Computed values

MnAgZn2 in Fm-3m was studied in r2SCAN, where its intraband plasma frequency equals 7.41 eV, its v<sub>F</sub>,rms equals 9.79 ×10⁵ m/s, its resistivity–mean free path product (ρλ) equals 9.84 ×10⁻¹⁶ Ω m² and its transport spin polarisation equals 58 %.
Ni2PdGe2 in Immm was studied in r2SCAN, where its number of electrons in occupied 3d states per Ni atom equals 8.9, its nickel 3d band centre (filled states only, Fermi level at zero) equals -2.20 eV, its number of electrons in occupied 4d states per Pd atom equals 9.3, its palladium 4d band centre (filled states only, Fermi level at zero) equals -3.55 eV, its number of electrons in occupied 4s states per Ge atom equals 1.5 and its germanium 4s band centre (filled states only, Fermi level at zero) equals -9.54 eV.
tetragonal TbMn<sub>4</sub>Al<sub>8</sub> in No. 139 was studied in r2SCAN, where its terbium 5d density of states at the Fermi energy per eV per terbium atom equals 0.29, its manganese 3d density of states at the Fermi energy per eV per manganese atom equals 0.52 and its aluminum 3p density of states at the Fermi energy per eV per aluminum atom equals 0.12.
Rb2KYF6 in Fm-3m was studied in r2SCAN, where its number of electrons in occupied 4p states per Rb atom equals 6.0, its DOS-weighted average of E − E<sub>VBM</sub> over occupied Rb 4p states equals -7.41 eV, its number of electrons in occupied 3p states per K atom equals 6.0, its DOS-weighted average of E − E<sub>VBM</sub> over occupied K 3p states equals -8.44 eV, its number of electrons in occupied 4d states per Y atom equals 1.1 and its DOS-weighted average of E − E<sub>VBM</sub> over occupied Y 4d states equals -1.19 eV.
monoclinic C<sub>7</sub>H<sub>13</sub>Cl<sub>3</sub>HgN<sub>2</sub> in No. 9 was studied in r2SCAN+rVV10, where its number of electrons in occupied 2p states per N atom equals 3.1, its DOS-weighted average of E − E<sub>VBM</sub> over occupied N 2p states equals -5.85 eV, its number of electrons in occupied 1s states per H atom equals 0.7, its DOS-weighted average of E − E<sub>VBM</sub> over occupied H 1s states equals -5.16 eV, its number of electrons in occupied 5d states per Hg atom equals 9.9 and its DOS-weighted average of E − E<sub>VBM</sub> over occupied Hg 5d states equals -5.14 eV.
Within r2SCAN+U, scheelite-type terbium chromate(V) is found to have a K<sub>0</sub> of 160 GPa.
monoclinic Ca<sub>9</sub>CdO<sub>10</sub> in No. 12 was studied in r2SCAN, where its energy above the hull (EAH) equals 0.0 meV atom⁻¹, its cohesive energy per atom equals 5.44 eV/atom and its theoretical density equals 3.84 g/cm³.
Within r2SCAN, orthorhombic VRh<sub>6</sub>Ga<sub>5</sub> in No. 65 is found to have an intraband plasma frequency of 3.33 eV, a v<sub>F</sub>,rms of 4.38 ×10⁵ m/s, a resistivity–mean free path product (ρλ) of 21.4 ×10⁻¹⁶ Ω m², a ħω_p,min of 2.81 eV, a highest plasma frequency ω<sub>p</sub> in any direction of 3.73 eV and a resistivity–mean free path product along the best axis of 18.4 ×10⁻¹⁶ Ω m².
Cs3Sr2USe6 in No. 12 was studied in r2SCAN+rVV10, where its maximum sphere-projected spin moment equals 1.35 μ_B.
Within r2SCAN, monoclinic Sr<sub>3</sub>In<sub>2</sub> in No. 15 is found to have a stiffness coefficient c<sub>11</sub> of 45.4 GPa, a stiffness coefficient c<sub>12</sub> of 16.7 GPa, a stiffness coefficient c<sub>13</sub> of 18.1 GPa, a stiffness coefficient c<sub>22</sub> of 37.2 GPa, a stiffness coefficient c<sub>23</sub> of 17.3 GPa and a stiffness coefficient c<sub>33</sub> of 50.1 GPa.
ThPt in Cmcm was studied in r2SCAN, where its interband imaginary permittivity ε″ at 0.5 eV equals 55, its interband imaginary permittivity ε″ at 0.75 eV equals 34, its interband imaginary permittivity ε″ at 1 eV equals 31, its interband imaginary permittivity ε″ at 1.25 eV equals 25, its interband imaginary permittivity ε″ at 1.5 eV equals 21 and its interband imaginary permittivity ε″ at 2 eV equals 14.
C6H14Mn2N2O10P2 in P21/c was studied in r2SCAN+rVV10, where its net magnetic moment μ equals 0.00 μB per atom.